First-principles data

Compound; Space group; Case; Functional; Remark; Result
gas-phase ligand exchange TiCpCl3 + Al(CH3)3 → Ti(CH3)Cl3 + Al(CH3)2Cp; -; -; ωB97M-V//ωB97X-D3(BJ); "not checked against measurements; a lower saddle may exist"; enthalpy of the singlet transition state for step 1 of 2 relative to the separated reactants at 298 K 156.8 kJ/mol
amorphous In₂O₃ (a-In₂O₃); -; "In atom (bonded to 5 O; 3.56 Å from the defect) at an O vacancy (charge +2; the missing O was bonded to 4 In; nearest metals In at 2.5 Å, In at 2.5 Å, In at 2.5 Å, In at 2.7 Å and In at 3.5 Å)"; r²SCAN; "not checked against measurements; a learned potential made the glass; without the cell's charged background, about 0.2 eV higher per unit of positive charge; with the core hole its sign may differ"; "In 1s binding energy shift in the initial-state approximation, relative to the In mean in the pristine film 0.28 eV; In 1s binding energy shift without final-state effects, relative to the same atom in the absence of the defect 0.10 eV"
formation of Al(CH₃)₂* and H* from AlH(CH₃)₂* on the Al/Ir-terminated IrAl(110) slab with F preadsorbed at an areal density of 9.8 nm⁻²; -; 1.02 nm² cell; harmonic transition-state theory on optB88-vdW//rev-vdW-DF2; "the same calculation in rev-vdW-DF2 missed its lab check on clean surfaces' barriers; the surface itself rearranges; an adsorbed state may be short-lived; the layer has a lower arrangement that the search missed; the saddle has no imaginary mode on a rigid slab; the layer rearranges into a higher form than its reference, and a lower one may exist; the search may have missed a lower arrangement of the layer; may include a further rebuilding of the surface"; log10 of the reverse reaction rate per site in s⁻¹ at unit coverages and 300 °C 7.6
ruthenium (0001) bearing a complete H adlayer in the fcc positions; -; "C atom (in a molecule with no bond to the surface; bonded to 3 H and O; 7.3 Å above the adsorbate-free surface's top heavy atom) of intact adsorbed Hf(OMe)4, coverage 0.99 per nm²"; RPBE ΔSCF on r2SCAN+rVV10 geometries; "its lab check passed, but had no case like this; the hole is probably overscreened in this small cell; a charge-transfer final state, so the main line may lie higher"; C 1s binding energy (referenced to the Fermi level, calibrated to one measured line) 287.31 eV
gaseous SiF3(dmp); -; name: (3-dimethylaminopropyl)trifluorosilane; binary-encounter-Bethe (BEB) theory on G0W0 levels//ωB97X-D3(BJ); not checked against measurements; "total electron ionization cross section at 100 eV 21.4 Å²; total electron ionization cross section at 200 eV 17.9 Å²; total electron ionization cross section at 500 eV 10.9 Å²; total electron ionization cross section at 1000 eV 6.75 Å²"
Si(OH)₃-OSi(CH₃)₃ (a model compound for silanized oxides or low-k films) undergoing Si–O cleavage by OH⁻ in aqueous medium; -; 3 further explicit waters, etchant at 1 mol/L, associative path; ωB97M-V/SMD//B3LYP-D4; this method missed its lab check; "gas-phase electronic energy component of the Gibbs free energy of activation at 25 °C 23.0 kJ/mol; continuum solvation term of the activation Gibbs energy ΔG‡ at 25 °C 28.0 kJ/mol; ΔZPVE term in ΔG‡ (25 °C) -2.6 kJ/mol; ΔH‡_thermal (25 °C, excl. ZPE) -1.8 kJ/mol; −TΔ‡S (25 °C) 3.2 kJ/mol"
amorphous In-Ga-Zn oxide (In:Ga:Zn = 2:1:2); -; "O atom (bonded to 2 In and 1 Ga; 2.74 Å from the defect) at interstitial H (charge -1; as H on metal; nearest metals Zn at 1.7 Å, Zn at 1.7 Å, In at 3.2 Å, In at 3.2 Å and Zn at 3.5 Å)"; LAK on r2SCAN geometries; "such values missed their lab check; a learned potential made the glass; usually not the lowest form at this charge"; C_Q (e²qQ/h) of ¹⁷O 5.67 MHz
underdense amorphous InGaZnO₄ of density 4.75 g/cm³; -; "O atom (of a hydroxyl; neighbours Ga at 1.96 Å (which has 4 O), In at 2.20 Å (6 O), In at 2.49 Å (6 O); H at 0.982 Å; 0.98 Å from the defect) at interstitial H (charge +1; as a hydroxyl; nearest metals Zn at 2.4 Å, Ga at 2.5 Å, Ga at 2.6 Å, In at 2.8 Å and In at 3.0 Å)"; r2SCAN with a full core hole; "such values missed their lab check; a learned potential made the glass; includes a lasting rearrangement of the glass"; "defect-induced shift of the same atom's O K-edge onset 2.01 eV; O K-edge XAS spectral centroid relative to that of the same atom in the absence of the defect 1.29 eV"
amorphous indium gallium zinc oxide (In:Ga:Zn = 10:1:1 in atomic ratio) with interstitial hydrogen; -; 177-atom sample no. 4, Fermi level at the conduction band minimum, against ½H2; HSE06; "a learned potential made the glass; the activation energy is too high, to judge by measurements"; formation plus migration energy for long-range diffusion, from the lowest-energy site, charge state +1 -0.17 eV
bare bixbyite Y2O3(111); -; reaction Y* + GeCl4(g) → [1 Ge in Y's place, with 1 Cl adsorbed]* + YCl3(g) at a top Y atom (originally bonded to 5 O), 1.94 nm² cell; rev-vdW-DF2//r2SCAN+rVV10; not checked against measurements; ΔE of the conversion reaction -0.39 eV
substitutionally I-doped w-CdSe (P6₃mc), I_Se at 1.39% site fraction of the Se sublattice, 2.4×10²⁰ cm⁻³; -; periodic array of neutral dopants, at the undoped r2SCAN+rVV10 lattice, no spin-orbit coupling; r²SCAN; not checked against measurements; electron Fermi energy referenced to the conduction band edge 0.808 eV
cubic CoSi₂; Fm3̄m, #225; Ga hopping between interstitial positions; r²SCAN; -; "Q_Bader(Ga), lowest-energy state -0.29 e; m_Ga, lowest-energy state 0 μB; relaxation volume Ω_rel of the lowest-energy state 13.2 Å3; minimum Ga-Co distance in the ground state 2.44 Å; minimum Ga-Si distance in the ground state 2.46 Å"
the reaction Al(CH3)2Cl* → Al(CH3)Cl* + CH3* on Al-terminated γ-TiAl(110) precovered with 8.8 CH3 per nm²; -; 1.37 nm² cell; harmonic transition-state theory on optB88-vdW//rev-vdW-DF2; "the same calculation in rev-vdW-DF2 missed its lab check on clean surfaces' barriers; the surface itself rearranges; the layer rearranges into a lower form than its reference; an adsorbed state may be short-lived; the layer has a lower arrangement that the search missed; the barrier may be too high, as the path starts above the reactants' lowest state; the saddle has no imaginary mode on a rigid slab; counts from the reactant's rearranged layer; the top may be too high, as its layer is in a higher form than the reactant's; the search may have missed a lower arrangement of the layer; may include a further rebuilding of the surface; the layer is metastable; DFT didn't follow the whole path; may be too fast, as any rise to the separated fragments isn't counted"; "decadic logarithm of the forward rate coefficient in s⁻¹ at 200 °C 6.4; decadic logarithm of the forward rate coefficient in s⁻¹ at 300 °C 7.4; decadic logarithm of the forward rate coefficient in s⁻¹ at 400 °C 8.1"
the reaction cyclo[C(CC)CCCHCH]* → CHCHC(CC)CC* on Al/Ru-terminated RuAl(110); -; -; rev-vdW-DF2; -; "C···C distance in the TS, breaking bond 1.94 Å; magnitude of the imaginary vibrational wavenumber at the saddle point, slab kept rigid 383 cm-1; net Bader charge of the adsorbate at the transition state -2.21 e; ZPE difference between transition state and initial state -0.10 eV"
a-InGaZnO (In:Ga:Zn = 1:3:6); -; "Zn atom (neighbours O at 1.90, 1.90 and 2.00 Å; H at 1.63 Å; nearest metal Zn at 2.82 Å; 1.63 Å from the defect) at interstitial H (charge -1; as H on metal; nearest metals Zn at 1.6 Å, Zn at 1.7 Å, Zn at 2.8 Å, Zn at 2.8 Å and Ga at 2.9 Å)"; LAK on r2SCAN geometries; "such values missed their lab check; a learned potential made the glass; usually not the lowest form at this charge; includes a lasting rearrangement of the glass"; "⁶⁷Zn NQCC (C_Q) 8.3 MHz; asymmetry parameter of the nuclear quadrupole interaction 0.81"
amorphous In-Ga-Zn oxide (In:Ga:Zn = 1:2:1); -; "Zn atom (with a share of the trapped electrons; neighbours O at 1.97, 2.03 and 2.28 Å; nearest metal Ga at 2.36 Å; 2.78 Å from the defect) at interstitial H (charge -1; as a hydroxyl; nearest metals Zn at 2.2 Å, Ga at 2.2 Å, In at 2.7 Å, Zn at 2.8 Å and Ga at 3.1 Å)"; r²SCAN; "a learned potential made the glass; metals trap two of the electrons, and in HSE06 such forms are almost never as stable as charge +1"; number of s electrons gained within the atom's sphere on introducing the defect 0.08
R3m InGaZnO₄ with W substituted for 6.25% of the Ga atoms (7.7×10²⁰ cm⁻³); -; crystal with Ga and Zn in separate layers, periodic array of neutral dopants, at the undoped r2SCAN lattice, site symmetry 3m, no spin-orbit coupling; LAK on r2SCAN geometries; "not checked against measurements; another form is close in energy, and other methods may prefer it"; "penetration of the Fermi level into the rigid conduction band of the undoped host filled with as many electrons 0.971 eV; rigid-band density of states at the Fermi level of the undoped host at the same electron concentration 1.5e+21 per eV per cm³"
Si/Ti-terminated C54-TiSi₂(131) with one Si atom 0.5 Å below the surface replaced by Ni; -; axes a < b < c, Ni relaxes off the site; rev-vdW-DF2; metastable, as a structure with a displaced host atom lies lower; "Δz of Ni from the topmost clean-surface atoms (positive outward) -0.53 Å; off-site relaxation distance of nickel 1.29 Å; d_min(Ni–Si) 2.20 Å; d_min(Ni–Ti) 2.55 Å; Ni Bader charge -0.87 e; Δr_max (host atoms) 0.39 Å"
θ-Al2O3; C2/m; Hf on Al's site next to Si on Al's site, charge +1, spin 1/2, on the Al site with 4 O at a mean 1.77 Å and the Al site with 6 O at a mean 1.93 Å, about Cs symmetry, nucleus: Si with 4 O at 1.63 to 1.66 Å, part of the defect, 3.23 Å from the atom with the most spin; HSE06; this charge is never the stable one; "Voronoi spin population of the atom 0.002 electrons; site-projected net spin of s character (PAW sphere) 0.001 electrons"
OH-functionalized 4H-SiC(0001) with one group per top-layer Si atom; -; band of the symmetric N-C stretch of CH3 bonded to N (3 modes per cell) at the reacting site after the step O-H* + Hf(NMe2)4 → O-Hf(NMe2)3* + HNMe2, 1.0 nm² cell; rev-vdW-DF2; "not checked against measurements; an idealized termination; the product may have lower forms"; IR intensity per cell from the dynamic dipole normal to the surface 99 km/mol
ceria (CeO2); Fm-3m; vacancy of O, net spin 1 μB at charge +1 and 2 μB at charge 0; HSE06; "from an extrapolated curve; such values missed their lab check"; "E_rel (q = +1, from the q = 0 geometry) 0.84 eV; Huang-Rhys parameter for charge state +1, from the relaxed geometry of charge state 0 14"
non-crystalline As₂Se₃; -; reaction As-Se + HF → As-F + H-Se of one molecule with one As-Se bond, at one 2.41 Å bond picked for a low transition state, with the attacked As bonded to 3 Se, and the leaving Se to 2 As at an angle of 89° to the bond; r2SCAN on r2SCAN+rVV10 geometries; "barely checked against measurements; a learned potential made the glass; probably about 0.2 eV too low, to judge by coupled cluster on molecules"; "E_TS (vs. free gas + empty glass) 0.71 eV; energy barrier relative to the most stable pre-reaction complex at the bond 1.03 eV"
clean Mo(110); -; band of the antisymmetric deformation of CH3 bonded to Ga (2 modes per cell) at the reacting site after the step GaMe3 → GaMe2* + Me*, 1.1 nm² cell; PBEsol; "such values missed their lab check in r2SCAN+rVV10; the product may have lower forms"; intensity-weighted mean harmonic frequency 1371 cm-1
tetragonal P42/nmc ZrO₂ with Ca and Ta substituting 6.25% and 12.5% of the cations, respectively; -; stress-free, one quasi-random Zr26Ta4Ca2O64 cell; LDA; "not checked against measurements; the cell is held, and may deform if free"; one third of the trace of the optical dielectric tensor 5.59